At the HSE level, a nearest-neighbor Ta_Zr–Ca_Zr pair in monoclinic zirconium(IV) oxide (#14) (charge -2, spin 1/2, about C1 symmetry, nucleus: Zr with 7 O at 2.07 to 2.27 Å, 3.46 Å from the atom with the most spin) (remark: hardly checked against measurements for such a metal; the isotropic part is numerically unsure by about 3 MHz; the isotropic part lacks core polarization) shows an a_iso(⁹¹Zr) of -5.20 MHz.
At the PBEsol ΔSCF on r²SCAN+rVV10 geometries level, a C atom (bonded to 3 H and Ga; C-Ga 2.00 Å; one of 2 alike) of intact adsorbed GaMe3 on AlN(101̄0) fully covered with Al-NH₂ and N-H groups (one NH₂ per top Al, one H per top N) (surface concentration Γ = 1.08 nm⁻²) (remark: not checked against measurements) shows a C 1s core-level shift relative to C bonded to 3 H and Ga in gas-phase GaMe3 of -2.16 eV.
At the harmonic transition-state theory on optB88-vdW//rev-vdW-DF2 level, Si₃H₈* → SiH₃SiHSiH₃* + H* on the Si-terminated CoSi₂(111) surface with 3.6 CO/nm² preadsorbed (1.12 nm² surface supercell) (remark: the same calculation in rev-vdW-DF2 missed its lab check on clean surfaces' barriers) shows a log10(kf/s⁻¹) at 200 °C of 6.4, a log10(kf/s⁻¹) at 300 °C of 7.4 and a log10(kf/s⁻¹) at 400 °C of 8.1.
According to harmonic transition-state theory on r²SCAN+rVV10//rev-vdW-DF2, CHCHCCHC* → CHCHCCH* + C* on Al-terminated NiAl(100) (remark: the same calculation in rev-vdW-DF2 missed its lab check on barriers) has a log10(kf/s⁻¹) at 200 °C of 0.2, a log10(kf/s⁻¹) at 300 °C of 2.4, a log10(kf/s⁻¹) at 400 °C of 3.9 and a log10 of the reverse rate constant in s⁻¹ at 300 °C, per site at unit coverages of -2.2.
According to HSE, a Si atom (bonded to 3 Si at 2.38 to 2.41 Å; 0.0 Å from the defect's centre; 0.5 Å into the Si0.75Ge0.25 from the interface) at a Si dangling bond (backed by three Si) (charge -1; 0.5 Å into the Si0.75Ge0.25 from the interface) in a stack of SiO₂ on the (001) surface of Si₀.₇₅Ge₀.₂₅ constrained in plane to the silicon lattice (remark: one small model of the interface; the alloy is an ordered stand-in) has a ground-state intrinsic atomic orbital (IAO) charge on the silicon atom of -0.29 e.
According to GGA-PBEsol, the band of the up-and-down vibration of H bonded to three Mo (mixed with the in-plane vibration of H bonded to three Mo; one mode per cell) at the reacting site after the step OMe* → H2C=O* + H* (earlier: OMe is adsorbed alone) on clean Mo(110) (1.1 nm² supercell) (remark: such values missed their lab check in r2SCAN+rVV10; the product may have lower forms) has a harmonic vibrational frequency of 1132 cm⁻¹.
At the r²SCAN+rVV10 level, monolayer ZrSe2 on a polar monolayer of α-In2Se3-type Al2Se3 (1×1 on 1×1 cells, the polar layer strained to fit, as the polar layer's dipole switches from away from ZrSe2 to toward it) (remark: not checked against measurements; rough, as the gap is nearly or fully closed) shows a change in total energy per unit area of 0.45 meV/Å^2, a shift of the electrostatic potential in the vacuum above relative to that in the vacuum below of 3.720 V, a ΔVBO (ZrSe₂ VBM − polar-layer VBM) of -1.828 eV, a shift in CB offset, ZrSe₂ edge minus polar-layer edge of -1.759 eV and a change in the mean on-site electrostatic potential of ZrSe₂ referenced to that of the polar layer of 1.810 V.
At the HSE06 ΔSCF on r²SCAN+rVV10 geometries level, a C atom (in a molecule with no bond to the surface; bonded to H, 2 C and Ru; one of 8 alike) of intact adsorbed Ru(EtCp)2 on bare MgO(100) (coverage 0.71 per nm²) (remark: its lab check passed, but had no case like this) shows a BE(C 1s) relative to E_vac of the surface prior to adsorption (single-line experimental calibration) of 289.26 eV.
According to HSE06 ΔSCF on r²SCAN+rVV10 geometries, a C atom (in a molecule with no bond to the surface; bonded to H and 2 C; one of 5 alike) of intact adsorbed PhSH on a-Al₂O₃ (7.2 OH/nm²) (surface concentration Γ = 0.90 nm⁻²) (remark: not checked against measurements; one small patch, and a learned potential made the glass; the surface is metastable, as it has a lower form) has a core-level C 1s binding-energy shift (relative to C bonded to H and 2 C in gaseous PhSH, a mean over 5 such atoms) of -0.19 eV.
According to r²SCAN+rVV10, perovskite CaTiO3 with 1 La for Ca and 1 Li for Ca in 8 formula units (lowest arrangement found, stress-free, space group Pm, pseudocubic axes a ≤ b ≤ c) (remark: not checked against measurements; the perovskite cell's tilts and polarity may come from its cation order) has a mean metal–anion–metal bridging angle between octahedra of 153.9 ° and a maximum deviation of the cell angles from 90° of 1.0 °.
At the r²SCAN level, Cu on an Al site at the Al-terminated θ-CuAl₂(001)/Ta-terminated WC-type TaN(0001) coincidence interface (one antisite in an interface area of 1.08 nm², surface-cell ratio 3:15, relative rotation 15°, mismatch accommodated in TaN (0.1%, -3.7%)) (remark: not checked against measurements; an idealized interface, with no sites tried inside the TaN) shows a min E_seg vs. substitutional solute in bulk CuAl₂ (E_seg < 0: segregation favored) of -0.51 eV.
At the RPBE//rev-vdW-DF2 level, BH₂/Ir(111) with 1.9 acac nm⁻² preadsorbed (1.61 nm² cell, acac: acetylacetonate) (remark: the same calculation in rev-vdW-DF2 missed its lab check on clean surfaces; the clean surface's cell may differ in width) shows a ΔΔE_ads vs. clean surface (positive = weaker binding) of 0.17 eV.
According to r²SCAN, Al_W at the (114)[11̄0] symmetric tilt grain boundary in C11b WSi₂ (areal solute density 1/0.82 nm⁻²) (remark: not checked against measurements) has a free-surface segregation energy ΔE_seg^FS in WSi₂, relative to the solute on a substitutional bulk site, for the most stable site on either fracture surface (negative = segregation favored) of -3.55 eV.
According to HSE, interstitial hydrogen near the interface between SiO₂ and Si(111) (3.4 Å from interface 1 in a-SiO₂, bonded to 1 O for q = +1 and to 1 Si for q = -1) (remark: one site in one model; one charge is only metastable; its rebonding leaves an atom further out short of a bond; the H stays a proton, with its electrons on the stack's own atoms; this method missed its lab check; includes rebonding) has a vertical CTL (0 → +1) referenced to the Si VBM of 0.35 eV, a relaxation energy after the vertical transition from charge 0 to +1 of 1.28 eV and a configuration coordinate displacement ΔQ for the +1/0 transition of 11.5 amu^½ Å.
According to r²SCAN+rVV10, a freestanding (001)-oriented Hf₀.₅Zr₀.₅O₂ thin film 6 cation layers thick, cut from the ferroelectric orthorhombic Pca2_1 phase (polar along c, alternating Hf/Zr cation planes, 26 Å² surface cell with 1 HCl added per face, faces named after the polarization direction as cut) (remark: not checked against measurements; the film left that phase as it relaxed, and what it became depends on the search) has an interlayer relaxation between cation layers 1 and 2 relative to the bulk (numbered from the positive polar surface) of 3.1 %, an interlayer relaxation between cation layers 2 and 3 relative to the bulk (numbered from the positive polar surface) of 3.0 %, an interlayer relaxation between cation layers 3 and 4 relative to the bulk (numbered from the positive polar surface) of 2.4 %, an interlayer relaxation between cation layers 4 and 5 relative to the bulk (numbered from the positive polar surface) of 2.7 % and an interlayer relaxation between cation layers 5 and 6 relative to the bulk (numbered from the positive polar surface) of 0.6 %.
At the HSE level, the B_Si defect in beta-trisilicon tetranitride (neutral charge state with 1 unpaired electron) shows a B–N interatomic distance (3 closest N neighbours) of 1.58 Å, a B–N bond-stretching stiffness for each of the 3 N atoms closest to B of 7.3 eV/Å², a distance between B and its 4th closest N neighbour of 1.74 Å and a B–N stretching force constant for the 4th nearest N atom of -1.7 eV/Å².
At the HSE level, As on Si's site next to Ti on Si's site in 4H-SiC (P63mc) (4H polytype, charge 0, spin 1/2, on the hexagonal site of Si and the quasi-cubic site of Si, about Cs symmetry, nucleus: Ti with 4 C at 2.01 to 2.13 Å, part of the defect and with the most spin) (remark: transition-metal guests' couplings missed their lab check; much of the isotropic part may be the PAW potential's error; the orbital term is left out, and may be large) shows a ⁴⁷Ti hyperfine matrix eigenvalue with the smallest absolute value of 8.91 MHz, an intermediate-magnitude principal value of the ⁴⁷Ti hyperfine tensor of 24.6 MHz, a ⁴⁷Ti principal hyperfine coupling constant (largest in magnitude) of 54.4 MHz and an a_iso^core(⁴⁷Ti) of 47.0 MHz.
According to RPBE//r²SCAN+rVV10, the reaction O-AlMe2* + AcOH → O-AlMe(OAc)* + CH4 (co-reactant's ligand exchange; following O-H* + AlMe3 → O-AlMe2* + CH4; the grafted Al is bonded to one O and one OH of the surface) on α-cristobalite SiO₂(101) surface with 4.9 single silanol groups/nm² (1.63 nm² surface cell) (remark: not checked against measurements; includes a rearrangement of the surface) has a ΔE_ads of the pre-reaction complex (negative when bound) of -0.41 eV.
At the r²SCAN+rVV10 level, the ligand transfer F* + HBr → Br* + HF, which hands Br to a top In atom (originally bonded to 6 F) on (011̄2) facet of InF₃ (surface unit cell of 1.17 nm²) (remark: not checked against measurements) shows a ΔE_ads before reaction (negative if bound) of -0.42 eV, an energy change of reaction, separated reactants to products after desorption of -0.50 eV, a reaction energy with products still adsorbed, relative to the separated reactants of -1.15 eV and a reaction energy of the product desorption step of 0.65 eV.
At the RPBE//rev-vdW-DF2 level, the reaction Ni(iPr-dad)2* + O* → Ni(CH3CH(CH3)NCHCHNC(CH3)CH3)(iPr-dad)* + OH* on Ni(111) (iPr-dad: 1,4-diisopropyl-1,4-diazabutadiene) shows a reaction barrier referenced to the separately adsorbed reactants of 1.31 eV.
According to PBEsol ΔSCF on r²SCAN+rVV10 geometries, a Hf atom (bonded to 4 Cl, and to 3 O of the surface) of intact adsorbed HfCl4 on hydroxylated m-HfO₂(001) slab with 7.6 bridge-bonded OH per nm² of surface (surface concentration Γ = 0.95 nm⁻²) (remark: not checked against measurements; partly dissociated, with a bond stretched by over 18%; less sure for a transition metal in a compound) has a Hf 4f7/2 binding energy shift relative to Hf bonded to 4 Cl in gas-phase HfCl₄ of -2.36 eV.
At the ωB97X-D3(BJ) level, gas-phase Si₂H₆ activation by IrH(PF₃)₃ through oxidative addition to yield IrH(SiH₃)₂(PF₃)₃ shows a reaction entropy ΔSr (298 K, 1 bar) of -196.2 J/(mol K) and a vibrational zero-point term in ΔrH of 13.1 kJ/mol.
According to HSE, a Si vacancy near the interface of pseudomorphic Si₀.₅Ge₀.₅ on Si(001) (7.5 Å from interface 1 into the Si, bonded to 4 Si atoms) (remark: one site in one model; this method missed its lab check) has an E(0/-1) − EV, with EV of Si₀.₅Ge₀.₅ of 0.23 eV, an E_CBM(Si₀.₅Ge₀.₅) − ε(0/-1) of 0.51 eV, an energy of the 0/-1 charge transition level above the valence-band maximum of silicon of 0.74 eV, a thermodynamic transition level (0/-1), energy below the conduction band minimum of Si of 0.38 eV, an E(-1/-2) − EV, with EV of Si₀.₅Ge₀.₅ of 0.36 eV and an E_CBM(Si₀.₅Ge₀.₅) − ε(-1/-2) of 0.37 eV.
At the r²SCAN+rVV10 level, the etch step *GaF3 + HCl(g) → *GaF3-Cl + H (on 1 O), where Cl is shared with Ga (HCl splitting its H-Cl bond) on beta-Ga₂O₃(010) bearing 2.9 terminal F/nm² and 8.7 bridging F/nm² after fluorination (1.37 nm² supercell) (remark: not checked against measurements; other bonds change too; the product isn't quite the equation's; the surface is metastable, as it has a lower form) shows an E(product) − E(separated reactants) of -0.99 eV.
At the PBE0-D3(BJ)/SMD//B3LYP-D4 level, the aqueous reaction of the OH⁻ ion with GeF₃–OSi(OH)₃ (a molecular model of germanium silicate) to cleave the Ge–O linkage (3 additional explicit H₂O, etchant at 1 mol L⁻¹, associative reaction path) (remark: this method missed its lab check) shows a ΔG for forming the fifth intermediate, an adduct, from the separate reactants at 25 °C of -100.0 kJ/mol, a Gibbs free energy of TS6 (Ge-O bond cleavage) relative to the separated reactants at 25 °C of -97.9 kJ/mol and a relative Gibbs energy of the post-reaction complex (25 °C, separated reactants as zero) of -121.6 kJ/mol.
At the optB88-vdW//rev-vdW-DF2 level, SiH3CH3 adsorbed on Si-terminated Mo3Si(110) precovered with 17.7 Si per nm² (1.35 nm² cell) (remark: the same calculation in rev-vdW-DF2 missed its lab check on clean surfaces; the search may have missed a lower arrangement of the layer; it binds differently on the clean surface) shows a ΔΔE_ads vs. clean surface (positive = weaker binding) of 0.79 eV.
According to r²SCAN, a Zn atom (bonded to 4 O and 1 H; to 4 O without the defect; 2.18 Å from the defect) at an O vacancy with one H 3.7 Å away (charge -1; as H on metal; the missing O was bonded to 1 In, 1 Ga and 2 Zn; the metals nearest to the vacant site are Ga at 1.2 Å, Ga at 1.7 Å, Ga at 2.8 Å, Zn at 3.0 Å and In at 3.3 Å) in amorphous InGaZnO₄ quenched at 3 K/ps (remark: not checked against measurements; a learned potential made the glass; it may ionize in a larger cell; metals trap two of the electrons, and in HSE06 such forms are almost never as stable as charge +1; without the cell's charged background, about 0.2 eV higher per unit of positive charge; with the core hole its sign may differ) has a ΔEB(Zn 1s, initial state) with respect to the pristine-film Zn average of 0.28 eV and a change in the atom's initial-state Zn 1s binding energy on introducing the defect of -0.02 eV.
According to r²SCAN, an O atom (bonded to 3 Ga and 1 Zn; 2.84 Å from the defect) at interstitial H (charge +1; as a hydroxyl; nearest metals Zn at 2.5 Å, Ga at 2.6 Å, In at 2.6 Å, Ga at 2.8 Å and Ga at 2.8 Å) in amorphous In-Ga-Zn-O (In:Ga:Zn = 1:4:1) (remark: such values missed their lab check; a learned potential made the glass; includes a lasting rearrangement of the glass) has a ¹⁷O QCC (C_Q) of 2.02 MHz and an electric field gradient asymmetry parameter of 0.76.
According to HSE06 on r²SCAN geometries, an H on metal at an O vacancy holding two H (charge 0) in amorphous indium gallium oxide with an atomic In:Ga ratio of 1:2 (remark: such values missed their lab check, which had only other elements; a learned potential made the glass; some sites include a lasting rearrangement of the glass) has an average absolute value of C_Q(²H) across 16 sites of 0.077 MHz, a minimum magnitude of the ²H quadrupolar coupling constant C_Q over 16 sites of 0.029 MHz, a max abs(C_Q) for ²H over 16 sites of 0.099 MHz, a site-to-site variation in the absolute ²H quadrupole coupling constant C_Q (1σ, 16 sites) of 0.015 MHz, a mean absolute value of C_Q(H-2) over the 9 sites bonded to 1 Ga of 0.078 MHz and a mean absolute value of C_Q(H-2) over the 4 sites bonded to 2 Ga of 0.087 MHz.
According to binary-encounter-Bethe (BEB) theory on G0W0 levels//ωB97X-D3(BJ), gaseous CF3OO (name: trifluoromethylperoxyl radical) (remark: not checked against measurements) has a total electron-impact ionization cross section at 15 eV of 0.147 Å², a total electron-impact ionization cross section at 20 eV of 0.868 Å², a total electron-impact ionization cross section at 30 eV of 3.06 Å², a total electron-impact ionization cross section at 50 eV of 5.76 Å², a total electron-impact ionization cross section at 70 eV of 6.98 Å² and a total electron-impact ionization cross section at 100 eV of 7.60 Å².
According to transition-state theory on rev-vdW-DF2//r²SCAN+rVV10, the reaction O-SnI3* + H2O → O-SnI2(OH)* + HI (co-reactant's ligand exchange; following O-H* + SnI4 → O-SnI3* + HI; the grafted Sn is bonded to one O and one OH of the surface) on hydroxylated bixbyite In2O3(111), with 3.4 bridging OH per nm² (1.78 nm² cell) (remark: r2SCAN+rVV10 missed its lab check on barriers; a higher saddle may lie on the way; a lower path may exist; the barrier may be largely the molecule's release from another site; the products lie above the transition state) has a lg(k/s⁻¹), adsorbed state → TS, at 400 °C of 3.2.
At the r²SCAN+rVV10//rev-vdW-DF2 level, SiH₂I* dissociation to SiH₂* + I* on the Ti₅Si₃(0001) surface exposing both Si and Ti (remark: the same calculation in rev-vdW-DF2 missed its lab check; run without spin, with rev-vdW-DF2's change with spin added; the program warned about an electronic state; a lower path, on which other bonds change too, may exist; a much lower path may exist; no saddle was found on the path) shows an energy barrier of the proposed pathway from the adsorbed reactant of 1.09 eV.